DFT results

Compound  Symmetry  Functional  Remark  Onset of direct absorption at 1 per μm [eV]  Calculated onset above band gap [eV]  Onset of direct absorption at 10 per μm [eV]  Direct absorption at 589 nm [per μm]  Efficiency of an ideal solar cell 0.5 μm thick by direct absorption [%]
PoO(SeO3)  Ima2, orthorhombic  r²SCAN shifted to the HSE06 gap  -  4.39  0.14  4.47  0.00  0.0
PbCo2V2O8  I4_1cd, tetragonal  r²SCAN+U shifted to the HSE06 gap  -  3.67  0.07  3.82  0.00  0.7
Tb3Si2S8I  C2/c  r²SCAN shifted to the HSE06 gap  4f levels left out  3.59  0.20  4.05  0.00  0.9
Mg2Zr5O12  P-1, triclinic  r²SCAN shifted to the HSE06 gap  -  5.75  0.04  6.05  0.00  0.0
Cs3NpF7  Cm, monoclinic  r²SCAN shifted to the HSE06 gap  -  7.07  2.80  7.37  0.00  0.0
CsAlH5As3O12  Cc, monoclinic  r²SCAN shifted to the HSE06 gap  -  6.12  0.36  6.84  0.00  0.0
Gd3NbO7  P-1, triclinic  r²SCAN shifted to the HSE06 gap  -  4.73  0.42  5.08  0.00  0.0
Zn(NH3)2Cl2  Ima2, orthorhombic  r²SCAN+rVV10 shifted to the HSE06 gap  -  5.97  0.07  6.93  0.00  0.0